Calculated properties

Formula & Symmetry & Method & Result \\
\hline
ZnZrMg$_{14}$ & P-6m2 & r2SCAN meta-GGA & density of states at the Fermi energy 0.43 per eV per atom \\
C28H22Cl4N2Pt & P-1 & HSE06 hybrid DFT & calculated energy band gap 2.59 eV \\
Pd$_5$Ni$_2$La$_5$ & C2/m & r2SCAN meta-GGA & bulk modulus K 78 GPa \\
C20H15NO & P-1 & r²SCAN+rVV10 & N NQCC (absolute value) 1.43 MHz; highest NQR transition frequency for N 1.13 MHz \\